Calculated properties

## Sb8Te3S9, sheet
PBE0@PBE results
remark: doubtful
electron affinity (EA): 3.9 eV

## GaAlO3 in R3c, (11-20) surface, 9.8 Å film
PBE+D3(BJ) results
remark: doubtful: it includes the strain energy of another functional's geometry
surface energy σ: 2.0 J m⁻²

## ZrTiTe4 in C2/m
PBE+D3(BJ) results
mean atomic volume: 27 Å3/atom

## GeHfN2O in Cm
PBE results
mean atomic volume: 16 Å3/atom

## CsInI2 in P-3m1
PBE results
elastic Debye temperature θD: 93.17 K

## Cd2Sb2Te5 in P-3m1
PBE+D3(BJ) results
lattice parameter a: 4.293 Å
c: 16.68 Å

## MoSSe, Cl substituting for Se in a sheet, 12.5% Cl
r2SCAN results
ionisation energy: 4.6 eV

## simple cubic Ge
r2SCAN results
electronic DOS in a window of about ±0.2 eV centered on the Fermi energy: 0.438 states/eV per atom
Fermi-surface average of vF: 14.68 10⁵ m/s

## D023 ZrAl3, W_Zr defect, x_W = 12.5%
r2SCAN results
lattice parameter a: 3.972 Å
c: 17.12 Å
average distance from the dopant site to its 12 nearest neighbors: 2.843 Å
lattice volume change on a per-atom basis: -2.017 %

## ordered Ta0.6Nb0.4 in C2/m
LDA results
ΔEf: 0.0 eV/atom

## GaBSb2 in R3m, neutral V_Ga defect, 28-atom supercell
LDA results
electronic DOS in a window of about ±0.4 eV centered on the Fermi energy: 0.190 states/eV per atom

## V2CoNiSi2 in R3m, neutral Vac_Ni defect, 24-atom supercell
PBEsol results
average displacement of first-nearest-neighbor atoms away from the defect site: -0.144 Å
displacement d_max of the most displaced host atom: 0.309 Å

## FeTeS in Pmn21, (100) surface, t_film = 7.2 Å
LDA+U results
remark: doubtful
electron affinity (EA): 5.1 eV

## In2Al2P3As in P1, neutral V_As defect, +0.5% biaxial epitaxial strain on (001) (ordered-phase indexing), 32-atom simulation cell
r2SCAN results
net μ_spin per cell: 1 μ_B
max. atomic spin moment ms: 0.105 μ_B

## Ba2SrPbO in P4/mmm, Zr_Sr defect, biaxial ε∥ = +3.6% on (001), 25% Zr
PBE results
remark: doubtful: the moment doesn't fit the electron count, so bands are partly filled on this k-mesh
net μ_spin per cell: 0.667 μ_B
max. atomic spin moment ms: 0.530 μ_B

## Hf4Ti3N7 in R-3m, O_N defect (site 1 of 4), x_O = 3.57%
r2SCAN results
electronic DOS in a window of about ±0.4 eV centered on the Fermi energy: 0.341 states/eV per atom